First-principles data

Q: What does GGA-PBEsol give for MoNa2Cl6 (space group P-31m)?
A: The electronic density of states near the Fermi level (within about 0.4 eV) is 0.407 states/eV per atom, the spin polarization around the Fermi energy is 99.57 % and the largest local magnetic moment (spin contribution) is 1.577 μB.

Task: estimate the r²SCAN+rVV10 result for the point defect Cl_S (next to 2 Cd and 2 Mg) in Cd3Mg3S2Te4 (space group P1) (1 in every 6 substituted) (remark: doubtful: it includes the strain energy of another functional's geometry).
Answer: substitution energy 0.9 eV

Q: What does GGA-PBEsol give for SnAg6Sb (space group Pmm2)?
A: The electronic density of states near the Fermi level (within about 0.4 eV) is 0.256 states/eV per atom and the ΔE_mix vs. Pmmn Ag3Sn and Pmmn Ag3Sb is -0.243 meV per atom.

Task: estimate the HSE06+D3 result for a sheet of Hf2ZrTiSe8 (space group C2/m) (2 layers).
Answer: cleavage energy 0.3 J/m2